Crystal	Symmetry	System	Functional	Remark	Result
intermetallic CaHfIr	#129	Ti substituting for Hf, 1-in-8 replacement	r²SCAN	-	unit-cell parameter a 4.472 angstrom; c lattice constant 7.242 angstrom; mean distance between the dopant and its 4 nearest neighbours 2.565 angstrom; ΔV_atom/V_atom -1.134 %
Pt₂S₂SeTe	#10	-	r²SCAN	-	density of states N(E) averaged over approximately EF ± 0.4 eV 0.190 states/eV per atom
zirconium vanadium nitride (Zr₄V₃N₇)	#160	-	LDA	doubtful: it includes the strain energy of another functional's geometry	E_f -1.76 eV atom⁻¹
intermetallic MnPt₂Zn₈	#71	(010) slab, slab thickness = 7.0 Å	r²SCAN	not the ground state	total magnetic moment per atom 0.38 μB per atom
Cs₃H₂F	#71	(001) slab, slab thickness = 6.5 Å	r²SCAN	-	E_vac − E_CBM 0.60 eV
SrCaNI	R3m	Sc substituting for Ca, 1 in 7	SOGGA11	doubtful	total spin magnetic moment of the cell 0.461 Bohr magnetons; maximum site-projected spin moment 0.021 Bohr magnetons
intermetallic TiRu₃Al₂	#65	(010) slab, slab thickness = 12.7 Å	GGA-PBEsol	-	γ_surf 2.45 J/m^2
cesium magnesium hydride (CsMgH₃)	#166	Na substituting for Mg (site 1 of 2), x_Na = 16.7%	mBJ	-	total spin magnetic moment of the cell 1 Bohr magnetons; maximum site-projected spin moment 0.078 Bohr magnetons
zirconium ruthenium silicide (ZrRu₂Si₂)	#139	-	GGA-PBEsol	-	c33 314.0 GPa; c44 73.69 GPa; Poisson's ratio (Voigt–Reuss–Hill average) 0.318; vL (polycrystal) 6.452 km/s; transverse sound velocity vt of the polycrystalline aggregate 3.333 km/s; ΘD (elastic) 447.4 K
dicalcium cuprate (Ca₂CuO₃)	#71	Zr substituting for Ca, 1-in-10 replacement	GGA-PBEsol	-	density of states N(E) averaged over approximately EF ± 0.4 eV 0.216 states/eV per atom
T′-phase lanthanum cuprate	-	K substituting for La, 1-in-10 replacement	PBEsol+DMFT	-	largest persistent d-electron local moment in the paramagnet 0.018 Bohr magnetons; maximum equal-time d-shell moment 0.405 Bohr magnetons
Ti4C2GeSn	P-6m2	-	PET-OMat-S (machine-learned potential)	-	B0 142 GPa
RuPSe	#14	(010) slab, slab thickness = 5.9 Å	HSE	-	E_vac − E_CBM 4.55 eV
iron cobalt aluminum carbide (FeCo₂AlC)	#10	Ni substituting for Fe, 1-in-6 replacement	r²SCAN	-	unit-cell parameter a 3.727 angstrom; lattice parameter b 3.755 angstrom; c lattice constant 3.755 angstrom; mean distance between the dopant and its 2 nearest neighbours 1.856 angstrom; ΔV_atom/V_atom -0.206 %
WNi12Zn3	P4/mmm	-	PET-OMat-S (machine-learned potential)	-	Hill-averaged shear modulus GH 79.62 GPa; E_Hill 208.9 GPa; c11 251.8 GPa; c12 154.2 GPa; c13 153.9 GPa; c33 240.0 GPa
YLiB₄H₁₆	#111	neutral H vacancy defect (site 2 of 3), 44-atom host supercell	rev-vdW-DF2	-	total spin magnetic moment of the cell 0.999 Bohr magnetons; maximum site-projected spin moment 0.288 Bohr magnetons